DFT results

formula; space group; theory; result
ordered Zr0.2Ti0.8C; #87; PET-OMAD-S (machine-learned potential); "C44 124.6 GPa; Poisson's ratio (Hill) 0.226; polycrystalline longitudinal elastic wave velocity v_l 8.814 km s⁻¹; S-wave velocity of the polycrystalline material 5.247 km s⁻¹; Debye temperature derived from elastic moduli 789.4 K"
CdNbIr2; #123; HSE; calculated energy band gap 0.00 eV